Calculated properties

Calculations on the α-Al(110)/cubic ScPtSb(110) interface, coincidence cell 2 with r2SCAN+rVV10 with HSE06 band edges (remark: this method failed a lab check: a barrier's change between two metals on one substrate) yield a ΦBn of 0.722 eV and a ΦBp of 0.0546 eV.
With r2SCAN+rVV10, we obtain for cubic AlAs(110) with a trigonal CaMg2As2(10-11) overlayer a work of separation of 0.519 J/m², a d_min (film–substrate) of 2.59 angstrom and a potential step due to the interface dipole of -1.20 eV.
With r2SCAN+rVV10, we obtain for monoclinic HfO2(10-1) with a trigonal PtSe2(0001) overlayer a d_min (film–substrate) of 2.59 angstrom and a potential step due to the interface dipole of -0.212 eV.
Calculations on P-4m2 HgCdTe2(100) [zincblende (110)] on I-42d CuGaSe2(110) with r2SCAN+rVV10 yield a work of separation of 0.299 J/m², a d_min (film–substrate) of 2.71 angstrom and a potential step due to the interface dipole of -0.519 eV.
Calculations on fcc Cu(111) with a 413 MAX phase AlTi4N3(0001) overlayer with r2SCAN+rVV10 yield a work of separation of 4.40 J/m², a d_min (film–substrate) of 2.47 angstrom and a contact potential Vc of -0.00703 eV.
Calculations on C2/m NbSb2(20-1) on Pnma YAlO3(001) with r2SCAN+rVV10 (remark: this method failed a lab check: work of separation) yield a work of separation of 0.631 J/m².
With r2SCAN+rVV10, we obtain for 1L-BiOCl/1L-GaGeTe a binding energy per unit area of 12.0 meV/Å², an interlayer separation of 3.59 angstrom and an interface dipole barrier of 0.0122 eV.
With r2SCAN with HSE06 band edges, we obtain for W on In2AsP(110) (remark: this method failed a lab check: a barrier's change between two contacts on one III–V crystal; this method failed a lab check: a barrier's change between two nitrides or other such compounds on Si or Ge) a ΦBn of -0.146 eV and a ΦBp of 0.897 eV.
With r2SCAN+rVV10 with HSE06 band edges, we obtain for 1L-PbBi2Te4/1L-BiOI (remark: this method failed a lab check: barrier for holes) a VBO (bottom layer relative to the top layer) of -1.27 eV.
Calculations on orthorhombic Ca2Ge(001) with a fcc Cu(100) overlayer with r2SCAN+rVV10 (remark: this method failed a lab check: work of separation) yield a work of separation of 1.86 J/m².
Calculations on hexagonal BaAg5(11-21) with an α-Al(111) overlayer, coincidence cell 4 with r2SCAN+rVV10 yield a work of separation of 1.66 J/m², a d_min (film–substrate) of 2.56 angstrom and a contact potential Vc of 0.797 eV.
With r2SCAN+rVV10, we obtain for I41/amd ZrSiO4(100) on P212121 KAs(010) a work of separation of 0.304 J/m², a d_min (film–substrate) of 2.63 angstrom and a potential step due to the interface dipole of 1.08 eV.
Calculations on cubic HfO2(110) with a tetragonal TaO2(100) overlayer, coincidence cell 3 with r2SCAN+rVV10 (remark: this method failed a lab check: work of separation) yield a work of separation of 1.91 J/m².
Calculations on Fm-3m BaF2(110) on F-43m InP(110) with r2SCAN+rVV10 yield a work of separation of 0.674 J/m², a d_min (film–substrate) of 2.23 angstrom and a potential step due to the interface dipole of -2.70 eV.
Calculations on NiAgBi2 (P-3m1) with r2SCAN yield a heat of formation of 0.05 eV per atom.
Calculations on the AlxGa1−xN (x = 0.625)/AlN heterojunction on GaN(0001) with HSE06 + SOC yield a CBO (second layer relative to the first layer) of 0.618 eV, a theoretical band gap of the first layer of 4.31 eV and a theoretical band gap of the second layer of 5.08 eV.
With r2SCAN, we obtain for the (110) surface of Hf3SiO8 (P-43m) a surface energy per unit area of 2.05 J/m².
With r2SCAN+rVV10 with HSE06 band edges, we obtain for a cubic CdSe(110)/cubic GeTe(100) junction a VBO (film relative to the substrate) of -1.56 eV and a CBO (film relative to the substrate) of -0.446 eV.
Calculations on the face-centered cubic Ag(111)/trigonal SrZn2P2(10-11) interface, coincidence cell 4 with r2SCAN+rVV10 with HSE06 band edges (remark: this method failed a lab check: a barrier's change between two metals on one substrate) yield a ΦBn of 0.691 eV and a ΦBp of 0.755 eV.
Calculations on Fm-3m LuN(100) on Pnma Sr3GeO(010) with r2SCAN+rVV10 yield a d_min (film–substrate) of 2.13 angstrom and a potential step due to the interface dipole of 0.261 eV.
With r2SCAN+rVV10, we obtain for tetragonal AgAuF4(100) with a cubic NaCl(100) overlayer a work of separation of 0.454 J/m², a d_min (film–substrate) of 2.36 angstrom and a potential step due to the interface dipole of -0.645 eV.
Calculations on Ruddlesden–Popper Ba3Zr2O7 with r2SCAN yield a heat of formation of -3.47 eV per atom.
Calculations on tetragonal CuGaS2(101) with a cubic Li2S(110) overlayer with r2SCAN+rVV10 yield a work of separation of 0.849 J/m², a d_min (film–substrate) of 2.28 angstrom and a potential step due to the interface dipole of -1.36 eV.
Calculations on PtSeS on MoTe2 with r2SCAN+rVV10 with HSE06 band edges (remark: this method failed a lab check: barrier for holes) yield a VBO (bottom layer relative to the top layer) of 1.44 eV.
Calculations on Pnma CaSnO3(010) on Pnma SrHfO3(010) with r2SCAN+rVV10 with HSE06 band edges yield a VBO (film relative to the substrate) of -0.357 eV and a CBO (film relative to the substrate) of -1.89 eV.
With r2SCAN+rVV10, we obtain for rhombohedral AlF3(01-12) with an orthorhombic ScSi(001) overlayer a d_min (film–substrate) of 2.02 angstrom and a potential step due to the interface dipole of -1.02 eV.
Calculations on the InP(100)–HfSi2 interface with r2SCAN yield an areal energy density of the interface of 0.0893 J/m².
With r2SCAN+rVV10, we obtain for Pu2C3-type Y2C3(110) with a hexagonal Nb4AlC3(0001) overlayer a work of separation of 2.76 J/m², a d_min (film–substrate) of 2.05 angstrom and a contact potential Vc of 1.83 eV.
Calculations on Pm-3m LaZn(110) on P63mc GaN(11-20) with r2SCAN+rVV10 (remark: this method failed a lab check: work of separation) yield a work of separation of 2.03 J/m².
Calculations on orthorhombic Ni2Si(001) with a hexagonal NiAs(10-10) overlayer with r2SCAN+rVV10 yield a work of separation of 2.89 J/m², a d_min (film–substrate) of 2.27 angstrom and a contact potential Vc of 0.476 eV.
Calculations on a rhombohedral KLaO2(0001)/cubic CeO2(111) junction with r2SCAN+rVV10 with HSE06 band edges yield a VBO (film relative to the substrate) of 1.97 eV and a CBO (film relative to the substrate) of 3.62 eV.
With dielectric-dependent PBE0, we obtain for amorphous Al2Ti2O7 on 4H-SiC (remark: a learned potential made the glass) a theoretical band-gap energy of the gate insulator of 5.57 eV.